First-principles data

RbBrF2 [R-3m], -2.25% biaxial strain in the (0001) plane by r2SCAN meta-GGA (remark: without LO-TO splitting) => highest-frequency Γ mode without LO–TO splitting 458 cm-1
Mg3GeS4 [I-42m] by r2SCAN meta-GGA => electron effective mass 0.54 mₑ
Nb3W3Ge2Si [P-62m] by r2SCAN meta-GGA => lowest zone-centre optic mode frequency (negative when imaginary) 103.7 cm-1
TiNi2Al [P6_3/mmc] by DFT (PBEsol) (remark: without LO-TO splitting) => highest-frequency Γ mode without LO–TO splitting 391 cm-1